Task: estimate the rMS-RPBEl result for orthorhombic GeHfMo (Pnma).
Answer: DOS near EF (about ±0.4 eV) 0.440 states/eV per atom

Q: What does PBEsol give for orthorhombic Si₃Sn(010) (Imm2) (slab thickness 13.2 Å, H-passivated)?
A: The E_vac − E_CBM is 4.03 eV.

Task: estimate the HSE06 result for a Na-on-Rb substitution in orthorhombic AgKPRb (Amm2) (1 of 8 replaced).
Answer: calculated largest Eg near the Fermi energy 1.762 eV and calculated energy of the lowest unoccupied state relative to the highest occupied state 1.762 eV

Task: estimate the HSE06+D3(BJ) result for an atomically thin sheet of tetragonal S₂V₃ (I4/mmm) (3L).
Answer: DOS near EF (about ±0.2 eV) 0.523 states/eV per atom

Q: What does rVV10 give for monoclinic Bi₃Se₂Te₂(001) (C2/m) (d_slab = 14.8 Å) (remark: doubtful: it includes the strain energy of another functional's geometry)?
A: The γ_surf is 0.31 J/m2.

Q: What does HSE06 give for orthorhombic BCrW(100) (Immm) (d_slab = 9.1 Å)?
A: The calculated electronic band gap is 0.00 eV.

Task: estimate the PBEsol+D3(BJ) result for rhombohedral Hg₃MgTe₄(112̄0) (R3m) (d_slab = 6.9 Å) (remark: doubtful: it includes the strain energy of another functional's geometry).
Answer: γ_surf 0.52 J/m2

Q: What does r2SCAN give for neutral interstitial O in orthorhombic HfO₈Ti₃ (C222) (36-atom supercell)?
A: The largest host-atom relaxation distance is 0.715 Å.

Task: estimate the PET-MAD-S 1.6 (machine-learned potential) result for orthorhombic Hf₂MoZn₂ (Cmmm).
Answer: ΔEf -0.17 eV per atom

Task: estimate the LDA result for tetragonal Hf₅Te₄ (I4/m).
Answer: DOS near EF (about ±0.4 eV) 0.591 states/eV per atom

Task: estimate the LDA result for a neutral Ag vacancy in tetragonal AgAl₆Sr (P4/mmm) (32-site supercell, all Δμ = 0 relative to the elemental phases) (remark: doubtful: it includes the strain energy of another functional's geometry).
Answer: formation enthalpy 1.53 eV

Task: estimate the PET-OMat-S (machine-learned potential) result for rhombohedral Al₃Co₃Ni (R3m).
Answer: average volume per atom 12.4 Å^3/atom